Calculated properties

PBEsol run on TaCo4Cu intermetallic in F-43m finished: DOS near EF (about ±0.4 eV) = 1.245 states/eV per atom, spin polarisation near the Fermi level = -44.06 %, maximum local spin moment = 0.764 μ_B
r2SCAN run on B4P2AsSb in Pmm2, neutral boron-on-phosphorus antisite defect, calculated in a cell of 32 atoms finished: computed widest band gap in the vicinity of the Fermi level = 0.607 eV, computed ε(lowest unoccupied) − ε(highest occupied) = 0.000 eV
PBEsol run on Mo2CrRuN4 in P-3m1, (10-10) surface, 12.2 Å film (remark: doubtful) finished: electron work function = 4.88 eV
r2SCAN run on TiCoNi4Al4 intermetallic in Cm, (010) slab, film thickness 4.1 Å finished: DOS near EF (about ±0.2 eV) = 0.694 states/eV per atom
GW (G0W0@r2SCAN) run on ordered Hf0.75Ti0.25O2 in Pm, phosphorus atom occupying an oxygen lattice site (site 4 of 8), 1/32 substitution (remark: doubtful) finished: computed widest band gap in the vicinity of the Fermi level = 1.410 eV
PBEsol run on Na3Cu3P2Se2S6 in P1 finished: formation energy per atom = -0.54 eV atom⁻¹
PBEsol run on titanium chromium nitride (Ti5CrN6) in C2/m (remark: not the ground state) finished: longitudinal sound velocity vl (polycrystalline) = 9.704 km/s, isotropic aggregate VS = 5.711 km/s, elastic-constant Debye temperature TD = 901.2 K
r2SCAN run on Al7P4As3 in P1, neutral arsenic-on-phosphorus antisite defect (site 1 of 2), calculated in a cell of 28 atoms finished: computed widest band gap in the vicinity of the Fermi level = 1.795 eV, computed ε(lowest unoccupied) − ε(highest occupied) = 1.795 eV
r2SCAN run on Nb3V4Sn2 in P-3m1, neutral Sn-on-Nb antisite (next to 6 Sn and 8 V), 36-atom cell finished: average nearest-neighbor outward relaxation at the defect site = 0.031 Å, largest displacement of a host atom = 0.089 Å
r2SCAN run on (100)-oriented Pb7S3Se4 surface in C2/m, film thickness 8.6 Å finished: conduction band minimum below the vacuum level = 3.91 eV
r2SCAN run on zirconium antimonide (Zr3Sb4) in I4/mmm, silicon atom occupying an antimony lattice site (next to 4 Sb and 6 Zr), dopant: Si, 12.5% finished: DOS near EF (about ±0.4 eV) = 0.489 states/eV per atom
PBEsol run on C14 TiZn2 in P63/mmc finished: a-axis length = 4.993 Å, unit-cell edge length c = 8.022 Å, crystallographic density Dx = 6.850 g cm⁻³, mean nearest-neighbor separation = 2.592 Å, shortest interatomic distance = 2.420 Å; vs expt.: a = 5.074, c = 8.227 Å (hexagonal)
r2SCAN run on TaMo3Se2S4Te2 in Cm (remark: doubtful: it includes the strain energy of another functional's geometry) finished: energy relative to the composition-weighted average of TaMo3Se6Te2 and TaMo3S6Te2 in their Cm forms = -8.601 meV atom⁻¹
HSE06 run on lanthanum nickel oxide (La4Ni3O8) in I4/mmm, sulfur atom occupying a nickel lattice site (site 2 of 2), 1/6 substitution (remark: doubtful: this method may have relaxed the cell to another structure than the given one) finished: DOS near EF (about ±0.4 eV) = 0.039 states/eV per atom, spin polarisation near the Fermi level = 72.27 %, net spin magnetic moment per cell = 4 μ_B, maximum local spin moment = 0.967 μ_B
LDA run on (010)-oriented Au2GeBi2 surface in P-1, film thickness 12.0 Å finished: electron work function = 4.18 eV
r2SCAN run on ordered Hf0.5Ti2.5N2 in P-1, sulfur atom occupying a nitrogen lattice site (next to 1 Hf and 5 Ti), 1/12 substitution finished: energy of substitution = 2.45 eV
r2SCAN run on ScCoCuIn in F-43m, (110) surface, 6.6 Å film (remark: doubtful: it includes the strain energy of another functional's geometry) finished: surface energy per unit area = 1.48 J/m^2
r2SCAN run on cesium nickel chloride (Cs2NiCl5) in I4mm finished: mean atomic volume = 33.0 Å^3/atom
optB88-vdW run on NbSn4S6Se4 in P3m1, chlorine atom occupying a sulfur lattice site (site 2 of 6), 1/24 substitution finished: DOS near EF (about ±0.4 eV) = 0.249 states/eV per atom
PBEsol run on WRh4Pt4 intermetallic in I4/mmm finished: C33 = 442.4 GPa, C44 = 182.3 GPa, VRH Poisson's ratio = 0.289, longitudinal sound velocity vl (polycrystalline) = 5.317 km/s, isotropic aggregate VS = 2.896 km/s, elastic-constant Debye temperature TD = 396.0 K
HSE06 run on TaMo3Si2Ge6 in Pm, neutral molybdenum vacancy (next to 7 Ge and 2 Si), calculated in a cell of 24 atoms finished: DOS near EF (about ±0.4 eV) = 0.230 states/eV per atom
r2SCAN run on potassium manganese hydride (K3MnH5) in I4/mcm, neutral potassium vacancy (10-fold site), calculated in a cell of 36 atoms (remark: not the ground state) finished: average nearest-neighbor outward relaxation at the defect site = 0.359 Å, largest displacement of a host atom = 0.413 Å
r2SCAN+rVV10 run on Zr2Co2Sn intermetallic in Cmmm, (100) slab, film thickness 7.8 Å finished: DOS near EF (about ±0.2 eV) = 0.714 states/eV per atom
HSE12s run on KLaS2 in R-3m, (11-20) surface, 10.6 Å film finished: VBM depth below vacuum = 4.92 eV